Simulation summary

PBEsol+D3(BJ) gives tetragonal CaHgSn2 (P4/mmm) (remark: doubtful) a Fermi velocity averaged over the Fermi surface of 6.661 10⁵ m/s. PET-OMAD-S (machine-learned potential) gives tetragonal YSc2BN4 (I4/mmm) a formation energy per atom of -1.1 eV per atom. PET-OMAD-S (machine-learned potential) gives KYNiO3 (Imm2) (remark: without LO-TO splitting) an ω_max(Γ) of 583 1/cm. PBE gives monoclinic ZrTi3Si3Ge (Pm) ((001)-plane biaxial strain: -0.75%) a longest Ge bond length in the first coordination shell of 2.833 Å and a lattice strain perpendicular to the (001) planes of 0.675 %.